First-principles data

half-Heusler NiYSb | r2SCAN | relative energy of the ZrBeSi-type structure: 91 meV per atom
half-Heusler ZnLiAs | r2SCAN | relative energy of the ZrBeSi-type structure: 119 meV per atom
ZrPdSn (F-43m) | r2SCAN | relative energy of the ZrBeSi-type structure: 163 meV per atom
CuMgAs (F-43m) | r2SCAN | relative energy of the ZrBeSi-type structure: 37 meV per atom
half-Heusler SnCoNb | r2SCAN | relative energy of the ZrBeSi-type structure: 247 meV per atom